Simulation summary

Calculations on MnCrCaP2 (No. 119) (+1.5% biaxial strain in the (100) plane) with SCAN+rVV10 yield a density of states within about 0.2 eV of the Fermi energy of 0.470 states/eV per atom, a spin polarization near the Fermi level of -28.53 % and a largest local magnetic moment (spin contribution) of 2.100 μ_B.
Calculations on Al3Cu2Ru (No. 164) with HSE03+SOC yield a density of states within about 0.2 eV of the Fermi energy of 0.269 states/eV per atom.
Calculations on MgLaCuZn (F-43m) with PBEsol yield a density of states within about 0.2 eV of the Fermi energy of 0.488 states/eV per atom, a ⟨v_F⟩ of 4.402 10⁵ m/s, a polycrystalline shear modulus in the Voigt-Reuss-Hill approximation of 25.92 GPa, an E_Hill of 68.41 GPa, an elastic constant C11 of 98.54 GPa and an elastic constant C12 of 45.74 GPa.
With SCAN, we obtain for InPd5Ge (No. 123) a density of states within about 0.2 eV of the Fermi energy of 0.294 states/eV per atom.
Calculations on W2ScB4 (No. 71) with BEEF-vdW yield a density of states within about 0.2 eV of the Fermi energy of 0.206 states/eV per atom.
Calculations on CsCl-type CoSi (+1% uniaxial strain along [001], other dimensions held) with PBEsol+SOC yield a density of states within about 0.2 eV of the Fermi energy of 0.892 states/eV per atom, a largest local magnetic moment (spin contribution) of 0.490 μ_B and a maximum on-site orbital magnetic moment (absolute value) of 0.014 μ_B.
With mBEEF, we obtain for W2Pd2TiHf (No. 44) a density of states within about 0.2 eV of the Fermi energy of 0.937 states/eV per atom.
Calculations on face-centered cubic Pb with WC yield a density of states within about 0.2 eV of the Fermi energy of 0.492 states/eV per atom and a ⟨v_F⟩ of 14.31 10⁵ m/s.